When the sigma 13 symmetric [-111] tilt grain boundary on the (431) plane of face-centred cubic Ir is calculated with r²SCAN, the smallest distance between two Ir atoms is 2.46 angstrom.